Calculated properties

Q: What does SevenNet-0 (machine-learned potential) give for Ag2POF5 [Imm2]?
A: The lowest optical phonon at the zone centre (negative if imaginary) is -25.07 cm⁻¹.

Task: estimate the PET-OMAD-S (machine-learned potential) result for Y2TaNbSe8 [C2].
Answer: lowest optical phonon at the zone centre (negative if imaginary) 48.29 cm⁻¹

Task: estimate the HISS result for Ti4RuPd [P4/mmm] (-2% biaxial strain in the (001) plane).
Answer: lowest optical phonon at the zone centre (negative if imaginary) 105.6 cm⁻¹

Task: estimate the r2SCAN meta-GGA result for tetragonal HgZnSn2Bi4 [I-4, No. 82].
Answer: lowest optical phonon at the zone centre (negative if imaginary) 12.57 cm⁻¹